Ca2 In1 Mg3 [R-3m, rhombohedral]; r2SCAN meta-GGA; average Bader volume of Ca: 17.5 Å^3; average Bader volume of Mg: 21.4 Å^3; average Bader volume of In: 54.3 Å^3
Sc6Ni5Sn [Cmmm]; r2SCAN meta-GGA; ε2 at 0.5 eV excluding the intraband (Drude) term: 68; ε2 at 0.75 eV excluding the intraband (Drude) term: 27; ε2 at 1 eV excluding the intraband (Drude) term: 13; ε2 at 1.25 eV excluding the intraband (Drude) term: 7.9; ε2 at 1.5 eV excluding the intraband (Drude) term: 5.8; ε2 at 2 eV excluding the intraband (Drude) term: 9.3